Calculated properties

A full inhibitor layer of aniline (bound by aniline → C6H6N* + ½ H2) on Ru(10-10) (clean surface) (0.92 nm² cell, 3.3 molecules per nm²) was studied in r2SCAN+rVV10 (remark: this method missed its lab check on layers' densities and losses; this form may be reached only by further steps), where its mean reaction energy per molecule equals -2.23 eV.
Within r2SCAN+rVV10, tricarbonyl(trimethylenemethane)ruthenium adsorbed on a full inhibitor layer of benzoic acid (bound by PhCOOH → C7H5O2* + ½ H2; 5.6 per nm²), less one molecule per cell, on clean TiN(100) (1.78 nm² cell) is found to have a shortest distance from the molecule's O to an inhibitor's H of 2.58 Å, a height of the precursor's Ru above the undisturbed layer's top heavy atom of 3.5 Å and a net Bader charge of the adsorbed molecule of -0.01 e.
Within transition-state theory on rev-vdW-DF2//r2SCAN+rVV10, the reaction Mo(cht)(CO)3 → Mo(cht)(CO)2* + CO* (Mo(cht)(CO)3 = tricarbonyl(cycloheptatriene)molybdenum) at a full inhibitor layer of butanal (bound by butanal → C4H7O* + ½ H2; 4.0 per nm²), less one molecule per cell, on W(110) (clean surface) (1.48 nm² cell, gas at 10 Pa) (remark: not checked against measurements; a higher saddle may lie on the way; a spectator ligand has slipped on or left its metal; from a constrained structure, not a true saddle; the inhibitors move aside, over an unknown barrier; the product can fall back, so it assumes a further step that takes 1 s; with estimated vibrations) is found to have a log10 of the net rate per site in s⁻¹, ignoring competing reactions (150 °C) of -1.2, a log10 of the net rate per site in s⁻¹, ignoring competing reactions (250 °C) of -1.1 and a log10 of the net rate per site in s⁻¹, ignoring competing reactions (350 °C) of -1.0.
Within rev-vdW-DF2//r2SCAN+rVV10, HfCl4 adsorbed on a full inhibitor layer of 1,2-ethanedithiol (bound by ethanedithiol → C2H5S2* + ½ H2; 6.1 per nm²) on bare Cu(111) (1.48 nm² cell) (remark: not checked against measurements) is found to have a molecular adsorption energy (negative if bound) of -0.65 eV.
The reaction Mo(CO)2(NO)* + H2 → Mo(CO)(NO)(H2)* + CO on methylated amorphous SiO2 (a model of SiOCH), with 2.8 Si-CH3 and 1.4 OH per nm², carrying the product of O-H* + Mo(MeCp)(CO)2(NO) → O-Mo(CO)2(NO)* + MeCpH (1.45 nm² cell) was studied in rev-vdW-DF2//r2SCAN+rVV10 (remark: not checked against measurements; one patch of a glass that a learned potential made; the slab may have a lower form), where its reaction energy (from the separated reactants to the adsorbed products) equals 1.30 eV, its reaction energy (from the separated reactants to the separated products) equals 1.38 eV and its desorption energy of the gaseous product equals 0.08 eV.
Hf(NO3)4 adsorbed on a full inhibitor layer of acetic acid (bound by AcOH + OH* → C2H3O2* + H2O; 6.7 per nm²), less one molecule per cell, on a-HfO2 slab with 6.7 surface OH per nm² (1.19 nm² cell) was studied in r2SCAN+rVV10 (remark: not checked against measurements; includes a rearrangement of the surface; one patch of a glass that a learned potential made), where its molecular adsorption energy (negative if bound) equals -1.64 eV.